Calculated properties

harmonic transition-state theory on RPBE//rev-vdW-DF2 gives HCO* decomposition to CH* + O* over Co/Si-terminated CoSi(100) with 13.7 atoms/nm² of predeposited silicon (periodic surface cell of 1.17 square nanometres) (remark: the surface itself rearranges; the barrier may be far too high, as the path may not begin at the reactant's lowest pose) a log10 of the forward rate coefficient in s⁻¹ at 200 °C of -2.1, a log10 of the forward rate coefficient in s⁻¹ at 300 °C of 0.6 and a log10 of the forward rate coefficient in s⁻¹ at 400 °C of 2.5.
optB88-vdW on rev-vdW-DF2 geometries gives an ordered monolayer of the thiol C7H8S (R-SH → RS* + ½ H2, R = benzyl) on clean gold (111) surface (coverage 4.58 molecules nm⁻², 2 per surface cell) (remark: not checked against measurements; noisy by about 0.05 eV; without the herringbone reconstruction) a WF of the uncoated surface of 5.50 eV.
HSE06 ΔSCF gives an O atom (bonded to 3 Al at 1.78 to 1.97 Å; 2.4 Å from the defect's centre; 1.6 Å into the amorphous Al2O3 from the interface) at an O vacancy (charge 0; 0.3 Å into the amorphous Al2O3 from the interface) in a stack of a-ZrO₂/a-Al₂O₃ stack (remark: atoms' shifts narrowly missed their lab check; one small model of the interface) an O 1s chemical shift relative to the same atom in the absence of the defect of 0.10 eV.
rev-vdW-DF2 predicts that SiI3OCH(CH3)2 adsorbed on Si/Ti-terminated C54-TiSi2(131) (axes a < b < c) (remark: an adsorbate has partly split; some starts fell apart, so it may be short-lived) has a ΔZPE of adsorption of -0.02 eV, an adsorbate net charge from Bader charge analysis of -0.97 e, a work function change upon adsorption at one adsorbate per 1.11 nm² of 0.12 eV and an ω_max of the adsorbate (harmonic) of 3031 cm^-1.
PBE0-D3(BJ)//ωB97X-D3(BJ) predicts that gaseous WF(OH)⁻ (quartet, anion of: fluoro(hydroxo)tungsten) (remark: the doublet is spin-contaminated, so the true gap may differ much) has a doublet–quartet electronic energy gap (ED − EQ) of 0.32 eV.
r²SCAN+rVV10 gives antipolar orthorhombic (Pbca) HfO2 with Gd on 6.25% of the cation sites, Ce on 3.12% of the cation sites and compensating vacancies on 1.56% of the O sites (stress-free, one quasi-random Hf29Gd2CeO63 cell) an average effective coordination number of Gd of 6.7, a mean bond length at Gd sites of 2.304 Å, an average effective coordination number of Hf of 6.7, a mean bond length at Hf sites of 2.131 Å, an average effective coordination number of Ce of 6.7 and a mean bond length at Ce sites of 2.279 Å.
HSE06 on r²SCAN+rVV10 geometries predicts that wurtzite AlN with B on 25% of the cation sites (stress-free, one quasi-random Al36B12N48 cell, lowest unconstrained path found for polarization reversal in 48 formula units) has a theoretical energy band gap (at the transition state) of 5.05 eV.
r2SCAN gives Al substituting for Si at the (211) twin boundary in C11b WSi2 (substituting on the most open Si site, one solute atom per 0.85 nm²) (remark: not checked against measurements) an energy of the segregated solute minus that of the solute on a substitutional site in bulk WSi₂ of -0.64 eV.
ωB97M-V//ωB97X-D3(BJ) gives gaseous SiHF (name: fluorosilylene) a spin multiplicity of the lowest electronic state of 1.
PBE0-D3(BJ)//ωB97X-D3(BJ) predicts that the gas-phase dissociative ionization e⁻ + AlH2(OSiMe3) → AlH(OSiMe3)⁺ (rearranged) + H + 2 e⁻ (remark: not checked against measurements) has a thermochemical reaction threshold ΔE(0 K) of 9.81 eV.
binary-encounter-Bethe (BEB) theory on Hartree-Fock orbitals with an ωB97M-V threshold gives gaseous SFBr (name: bromofluorosulfur) (remark: not checked against measurements) a k_ion (Maxwellian electrons, kBT = 2 eV) of 2.2e-16 m³/s, a k_ion (Maxwellian electrons, kBT = 3 eV) of 1.7e-15 m³/s, a k_ion (Maxwellian electrons, kBT = 5 eV) of 1.1e-14 m³/s and a k_ion (Maxwellian electrons, kBT = 10 eV) of 5.5e-14 m³/s.
transition-state theory on HSE06-D3(BJ)//r²SCAN+rVV10 gives the reaction O-H* + Ru(PhEt)(Et-chd) → O-Ru(PhEt)(Et-chd·H)* (Ru(PhEt)(Et-chd) = (1-ethyl-1,4-cyclohexadiene)(ethylbenzene)ruthenium) at a full inhibitor layer of (dimethylamino)trimethylsilane (bound by SiMe3(NMe2) + H* → SiC3H9* + C2H7N; 2.8 per nm²), less one molecule per cell, on a-SiO₂ with a surface OH coverage of 4.1 per nm² (10 Pa gas pressure, 1.45 nm² cell) (remark: not checked against measurements; an unconfirmed saddle; one patch of a glass that a learned potential made; the slab has a lower form; with estimated vibrations) an activation energy for reaction out of the adsorbed state from the Arrhenius equation at 250 °C of 1.20 eV, a log10 of the first-order rate constant for reaction of the adsorbed species, in s⁻¹, at 250 °C of 1.5, a decadic logarithm of the reverse reaction rate constant, k in s⁻¹, at 250 °C of 11.9 and a log10(forward TOF / s⁻¹) at 250 °C, without the back reaction of -5.6.